Formula & Symmetry & Method & Remark & Result \\
\hline
CrCs$_2$F$_4$ & I4/mmm & r²SCAN & not the ground state & average volume per atom 20 Å^3/atom \\
In$_3$Ag$_8$ & C2/m & BEEF-vdW & doubtful: it includes the strain energy of another functional's geometry & E$_f$ 0.0 eV per atom \\
sulvanite-type NbCu$_3$Te$_4$ & - & GGA-PBEsol & - & E$_f$ 0.0 eV per atom \\
HfCu$_2$BeTe$_4$ & I$\bar{4}$ & GGA-PBEsol & - & m$_e$* 0.52 m₀ \\